Simulation summary

Q: What does PBEsol give for SnZn₃Pd₃Ge in Pm, monoclinic (+3.6% biaxial (001) strain at constant perpendicular cell length)?
A: The DOS within ~0.2 eV of E_F is 0.316 states/eV per atom, the elastic strain energy is 30.18 meV per atom and the average in-plane stress (tensile positive) is 8.033 GPa.

Task: estimate the r2SCAN+rVV10 result for PbHgTi₄C₂ in P6̄m2, hexagonal ((112̄0) biaxial strain, ε = +0.5%).
Answer: DOS within ~0.2 eV of E_F 0.354 states/eV per atom

Q: What does PBE give for Ni₂CoFe in F4̄3m, cubic?
A: The DOS within ~0.2 eV of E_F is 1.051 states/eV per atom, the average electron speed at the Fermi level is 2.401 10⁵ m/s, the spin polarisation in the vicinity of the Fermi level is -66.74 % and the largest atomic spin magnetic moment is 2.639 μ_B.

Task: estimate the PBE result for Ag2AuCl3 in P-3m1 (remark: doubtful).
Answer: DOS within ~0.2 eV of E_F 0.034 states/eV per atom

Q: What does PBE give for NbWO4 in I-4m2 (+2.25% uniaxial strain along [100])?
A: The DOS within ~0.2 eV of E_F is 0.233 states/eV per atom.

Task: estimate the PBEsol result for Fe3Cu in Cmmm.
Answer: DOS within ~0.2 eV of E_F 1.095 states/eV per atom, spin polarisation in the vicinity of the Fermi level -9.69 % and largest atomic spin magnetic moment 2.273 μ_B

Task: estimate the PBE result for WTi in Cmmm, orthorhombic ((001) biaxial strain, ε = -2%).
Answer: DOS within ~0.2 eV of E_F 1.400 states/eV per atom and average electron speed at the Fermi level 4.109 10⁵ m/s

Task: estimate the PBEsol result for PdSn in Pnma.
Answer: DOS within ~0.2 eV of E_F 0.239 states/eV per atom

Task: estimate the PBEsol result for a sheet of In₂SSeTe.
Answer: DOS within ~0.2 eV of E_F 0.236 states/eV per atom

Task: estimate the PBEsol result for NiZrSi₂ in Pmn2₁, orthorhombic ((010) biaxial strain, ε = -0.5%).
Answer: DOS within ~0.2 eV of E_F 0.296 states/eV per atom, elastic strain energy 0.583 meV per atom and average in-plane stress (tensile positive) -1.371 GPa

Q: What does rSCAN give for TiSnTe4 in P2/m (on the lattice of ZrSnTe4)?
A: The DOS within ~0.2 eV of E_F is 0.436 states/eV per atom.

Task: estimate the LDA result for ordered W₀.₅Mo₀.₅ in Cmme, orthorhombic.
Answer: DOS within ~0.2 eV of E_F 0.562 states/eV per atom, average electron speed at the Fermi level 7.484 10⁵ m/s, G_VRH 144.2 GPa, Young's modulus E in the Hill approximation 375.0 GPa, Poisson's ratio (Voigt–Reuss–Hill average) 0.300 and polycrystalline P-wave velocity 5.757 km/s